Computed values

Crystal, Symmetry, Functional, Average ħω_LO [meV]
trigonal NaNiIO6, "P312, #149", r²SCAN, 54
orthorhombic La2AgInS5, "Cmc21, #36", r²SCAN, 30
calcite-type AlBO3, "R-3c, #167", r²SCAN, 107
forsterite (Mg2SiO4), Pnma, r²SCAN, 85
orthorhombic AgCu2PS4, "Pmn21, #31", r²SCAN, 33
FeOCl-type TiNBr, -, r²SCAN+rVV10 and r²SCAN, 64
monoclinic Bi2(SeO3)3, "P21/c, #14", r²SCAN, 44
hexagonal CaP, "P-6m2, #187", r²SCAN, 36
trigonal Zn3In2S6, "P3m1, #156", r²SCAN+rVV10 and r²SCAN, 33
cubic ordered In0.25Al0.75P, "P-43m, #215", r²SCAN, 54
rhombohedral Bi6O8S, "R-3, #148", r²SCAN, 44
half-Heusler TiNiGe, "F-43m, #216", r²SCAN, 40
rhombohedral Al3O3N, "R-3m, #166", r²SCAN, 103
Ag2SiP2, I-42d, r²SCAN, 39
orthorhombic Sr2CaAs2, "Ibam, #72", r²SCAN+rVV10 and r²SCAN, 19
Bi3InS6, R3m, r²SCAN+rVV10 and r²SCAN, 28